First-principles data

r2SCAN meta-GGA run on PaUAs4 (P4mm) finished: unscreened plasma frequency = 3.82 eV, root-mean-square Fermi velocity = 5.33 ×10⁵ m/s, ρ0 × λ = 20.1 ×10⁻¹⁶ Ω m², smallest intraband plasma frequency = 1.48 eV, largest intraband plasma frequency = 4.56 eV, best-axis ρλ = 14.4 ×10⁻¹⁶ Ω m²
HSE06 hybrid DFT run on Ba3Si2As4 (C2/c) finished: theoretical band-gap energy = 1.3 eV